First-principles data

Compound; Symmetry; System; Functional; Remark; Result; experiment
rutile TiO2 (101); -; thickness t = 9.9 Å; AM05; doubtful: it includes the strain energy of another functional's geometry; surface energy σ 1.04 J m⁻²; TiO2 (rutile, P42/mnm): mean surface energy 2.2 J/m² (anhydrous surface)
B20 RuSi; -; -; PET-OMat-S (machine-learned potential); -; formation enthalpy -0.62 eV/atom; RuSi (phase not stated): formation enthalpy -67 kJ/mol (298 K)
orthorhombic W2MoSi6 (001); C222, orthorhombic; thickness t = 13.2 Å; GGA-PBEsol; -; surface energy σ 2.26 J m⁻²; -
monoclinic VWSi4 (110); C2/m, monoclinic; thickness t = 8.8 Å; r²SCAN; -; surface energy σ 2.35 J m⁻²; -
WMoSe4; P-6m2; Sb substituting for Mo, under -1.6% of biaxial strain in the (0001) plane, 1 in 4; PBE+D3(BJ); -; substitution energy E_sub 5.16 eV; -
rutile SnO2; P42/mnm; (001) surface, 6.4 Å film; GGA-PBEsol; -; "mean nearest-neighbor separation 1.990 Å; extent of the slab's atomic coordinates along the surface normal 5.127 Å; minimum atomic pair distance r_min 1.971 Å"; -
epsilon-GaTe; P-6m2, hexagonal; -; r²SCAN+D3(BJ); -; "unit-cell parameter a 4.072 Å; cell length c 16.93 Å; density ρ 5.394 g cm⁻³; mean nearest-neighbor separation 2.545 Å; average spacing between neighboring layers 8.463 Å"; GaTe (monoclinic, C2/m): density 5.44 g/cm³
monoclinic YSc2AlN4; P2/m, monoclinic; -; GGA-PBE; -; "theoretical widest gap in the density of states around EF 0.311 eV; theoretical HOMO-LUMO energy gap ΔEHL 0.311 eV"; -
W2Mo2Se3Te5; Pm; -; vdW-DF; doubtful: it includes the strain energy of another functional's geometry; formation enthalpy -0.17 eV/atom; -
tetragonal Mo3MnAl2 (110); P4mm, tetragonal; thickness t = 8.7 Å; GGA-PBEsol; doubtful; surface energy σ 2.27 J m⁻²; -
TiGe2O6; C2; -; LDA; doubtful: it includes the strain energy of another functional's geometry; formation enthalpy -2.30 eV/atom; -
galena (PbS); -; neutral Li at an interstitial site (Li_i), Pb-rich environment, 32 atoms per supercell; PET-MAD-S 1.6 (machine-learned potential); -; defect formation enthalpy ΔHf -0.59 eV; -